formula & symmetry & case & method & remark & result \\
\hline
KSiO₂H & Cmcm & - & DFT-HSE06 & doubtful: it relaxed to a cell whose proportions differ from the given one's by over 8% & formation energy -1.5 eV/atom \\
V₃GeC & Cmcm & - & TM & doubtful: it includes the strain energy of another functional's geometry & formation energy -0.6 eV/atom \\
SrZnSi & P-6m2 & on the lattice of LaZnSi & DFT-PBEsol & - & incompressibility 70 GPa \\
Bi₂Sn₃Se₆ & P3̄1m & - & MACE-MPA-0 (machine-learned potential) & - & volume per atom 30 A^3/atom \\